DFT results

formula	functional	remark	reaction energy with each species adsorbed separately [eV]
C6H6* → CHCHCHCHCHCH* over the Rh(100) slab	optB88-vdW//rev-vdW-DF2	not checked against measurements	0.82